Calculated properties

The (0001) surface of InGaO₃ (R-3, No. 148) (film thickness 4.7 Å) was studied in PET-OMAD-S (machine-learned potential), where its surface energy equals 1.26 J/m².
Within WC, N substituting for O in ZnO (F-43m) (6.25% N) (remark: doubtful) is found to have a total spin moment per cell of 0.001 μB and a largest on-site spin moment of 0.000 μB.
B2 CoSi was studied in PBE (remark: doubtful), where its ⟨vF⟩ equals 2.433 10⁵ m/s.
SiSn (Amm2, No. 38) was studied in PBE (remark: doubtful), where its DOS within ~0.2 eV of EF equals 0.097 states/eV per atom.
Within LDA, BaGaAu₄ (P6/mmm, No. 191) is found to have a DOS within ~0.4 eV of EF of 0.278 states/eV per atom.
The (110) surface of pyrite-type IrO₂ (film thickness 8.6 Å) was studied in r2SCAN, where its DOS within ~0.2 eV of EF equals 0.648 states/eV per atom.
The (11-20) surface of Pb5S4Se (R-3m) (6.3 Å film) was studied in PBEsol, where its surface energy equals 0.62 J/m².
Within LAK, the (11-20) surface of InGaSb₂ (P3m1, No. 156) (film thickness 8.9 Å) (remark: doubtful: it includes the strain energy of another functional's geometry) is found to have a surface energy of 0.37 J/m².